formula	functional	remark	result
loss of a C atom from CCC* to the Mo(111) surface, leaving C2* + C*	harmonic transition-state theory on r2SCAN+rVV10//rev-vdW-DF2	the same calculation in rev-vdW-DF2 missed its lab check on barriers	log10 of the rate constant of the forward reaction in s⁻¹ at 200 °C 5.0; log10 of the rate constant of the forward reaction in s⁻¹ at 300 °C 6.4; log10 of the rate constant of the forward reaction in s⁻¹ at 400 °C 7.4; log10 of the backward rate constant in site⁻¹ s⁻¹ at 300 °C and unit coverages -3.8
reaction Ru(C2H5)Cp(CO)2* + O* → Ru(C2H4)Cp(CO)2* + OH* on Ru(10-15)	harmonic transition-state theory on RPBE//rev-vdW-DF2	-	log10 of the site-normalized forward rate constant in s⁻¹ at unit coverages, 200 °C -10.2; log10 of the site-normalized forward rate constant in s⁻¹ at unit coverages, 300 °C -6.3; log10 of the site-normalized forward rate constant in s⁻¹ at unit coverages, 400 °C -3.5; log10 of the backward rate constant in site⁻¹ s⁻¹ at 300 °C and unit coverages -13.8